Calculated properties

crystal  case  theory  remark  result
Sn–O bond cleavage in Sn(OH)$_3$-OSn(OH)$_3$ (SnO$_2$ cluster model) by HO$_2$⁻ in aqueous solution with the anion's O–O bond left intact  3 added explicit waters, c(etchant) = 1 mol/L, via initial addition of the new group to the metal  ωB97M-V/SMD//B3LYP-D4  this method missed its lab check; the change with temperature is unreliable; the metal has fewer neighbors than in many solids, so may react far more easily than its film; the metal may hold too few waters; ωB97M-V's barriers on metals are below measured ones; forms with a further bridge, which can be much lower, were left out  Gibbs energy barrier at 80 °C (largest rise from the reactants or any minimum reached first) 38.1 kJ/mol; log10 of the Eyring rate per bond in s⁻¹ (80 °C, 1 mol/L of etchant) 7.2
Si-O bond breaking by acid hydrolysis (H$_3$O⁺, aqueous) in the Si(OH)$_3$-OSi(OH)$_3$ cluster model of SiO$_2$  3 extra explicit H2O, [etchant] = 1 M, associative pathway  ωB97M-V/SMD//B3LYP-D4  this method missed its lab check; the change with temperature is unreliable; probably too high, as the hydronium must stay beside the bond  Gibbs energy barrier at 80 °C (largest rise from the reactants or any minimum reached first) 98.3 kJ/mol; log10 of the Eyring rate per bond in s⁻¹ (80 °C, 1 mol/L of etchant) -1.7; Gibbs energy barrier at 160 °C (largest rise from the reactants or any minimum reached first) 114.9 kJ/mol; log10 of the Eyring rate per bond in s⁻¹ (160 °C, 1 mol/L of etchant) -0.9